First-principles data

When a neutral Cu vacancy (site 2 of 3) in PtCu3 [C2/m] (32-atom cell) is calculated with HSE06 hybrid DFT, the electronic density of states near the Fermi level (within about 0.4 eV) is 0.201 states/eV per atom.